BaCu3In3 [Pmmn] / r2SCAN / abs. cross section per particle volume (small sphere in water, 400–700 nm): 17 μm²/μm³ / abs. cross section per particle volume (small sphere in water, 700–1350 nm): 3.9 μm²/μm³
InPt₆Pd₂ [C2/m, #12] / r2SCAN / abs. cross section per particle volume (small sphere in water, 400–700 nm): 15 μm²/μm³ / abs. cross section per particle volume (small sphere in water, 700–1350 nm): 2.9 μm²/μm³
Al₂NiFe [P4/mmm, #123] / r2SCAN / abs. cross section per particle volume (small sphere in water, 400–700 nm): 21 μm²/μm³ / abs. cross section per particle volume (small sphere in water, 700–1350 nm): 5.8 μm²/μm³
type-I clathrate Ba₃NaSi₂₃ / r2SCAN / abs. cross section per particle volume (small sphere in water, 400–700 nm): 6.7 μm²/μm³ / abs. cross section per particle volume (small sphere in water, 700–1350 nm): 10 μm²/μm³